First-principles data

GGA-PBEsol run on ZrSnS4, 2D sheet, on the lattice of ZrSnSe4 finished: mean distance to the nearest neighbour = 2.566 Å, height between the outermost atoms = 2.806 Å, mean distance from the S site to its 3 nearest neighbours = 2.595 Å